DFT results

Compound & System & Functional & Remark & Thermochemical threshold at 0 K [eV] \\
\hline
gas-phase dissociative ionization e⁻ + ZrCl4(NMe3) → ZrCl4⁺ + NMe3 + 2 e⁻ & - & B2GP-PLYP-D3(BJ)//ωB97X-D3(BJ) & not checked against measurements & 12.43 \\
gas-phase dissociative electron attachment e⁻ + InMe2(OiPr) → InMe(OiPr) + CH3⁻ & - & ωB97M-V//ωB97X-D3(BJ) & not checked against measurements & 2.62 \\
Cl atom elimination from IrCl3 upon gas-phase electron capture to leave the IrCl2⁻ anion & - & PBE0-D3(BJ)//ωB97X-D3(BJ) & not checked against measurements & -0.37 \\
the gas-phase dissociative ionization e⁻ + AlMe3(SMe2) → AlMe2(SMe2)⁺ + CH3 + 2 e⁻ & - & PBE0-D3(BJ)//ωB97X-D3(BJ) & not checked against measurements & 8.39 \\
electron-induced dipolar dissociation of gaseous RuO(OH)2 into O⁻ and Ru(OH)2⁺ & - & ωB97M-V//ωB97X-D3(BJ) & not checked against measurements; unsure, as CCSD(T) disagrees; a ground state's spin is unsure & 11.68 \\
gas-phase dissociative ionization e⁻ + SnH3(SiMe3) → SnH2(SiMe3)⁺ + H + 2 e⁻ & - & CCSD(T)//ωB97X-D3(BJ) & not checked against measurements & 9.81 \\
gas-phase dissociative electron attachment e⁻ + iPrNH2 → CH3CH(CH2)NH2⁻ + H & parent molecule: isopropylamine & r2SCAN-D4//ωB97X-D3(BJ) & not checked against measurements & 3.98 \\
gas-phase dissociative ionization e⁻ + Ga(EtCp)Me → GaMe⁺ + EtCp + 2 e⁻ & - & r2SCAN-D4//ωB97X-D3(BJ) & not checked against measurements & 9.01 \\
gas-phase dissociative electron attachment e⁻ + Si(O)MeCl → Si(O)Me⁻ + Cl & - & r2SCAN-D4//ωB97X-D3(BJ) & not checked against measurements & 2.82 \\
gas-phase dissociative ionization e⁻ + n-C4H10 → nBu + H⁺ + 2 e⁻ & parent molecule: butane & B2GP-PLYP-D3(BJ)//ωB97X-D3(BJ) & this method's mean absolute error is over its lab check's limit & 17.78 \\
the gas-phase dissociative electron attachment e⁻ + Si(O)Me2 → SiMe2 + O⁻ & - & B2GP-PLYP-D3(BJ)//ωB97X-D3(BJ) & not checked against measurements & 5.23 \\
gas-phase dissociative ionization e⁻ + Ti(MeCp)I3 → TiI3⁺ + MeCp + 2 e⁻ & - & ωB97M-V//ωB97X-D3(BJ) & not checked against measurements & 11.78 \\